Calculated properties

r²SCAN predicts that the Co_Ni substitutional defect at the (111) twin boundary of MnP-type NiSi (0.88 solutes per nm² of boundary) (remark: not checked against measurements; the solute's site lies off the boundary plane) has an energy of segregation from the same kind of site in bulk NiSi to the most stable site (negative if bound) of 0.05 eV.